At the DFT-r2SCAN level, the Si 2p core level of δ-Ni2Si (reference: silicon, in space group 227) shows a binding energy from the Fermi level of 99.49 eV, a binding energy shift of 0.70 eV, an initial state part of the shift of 0.92 eV and a screening part of the shift of -0.21 eV.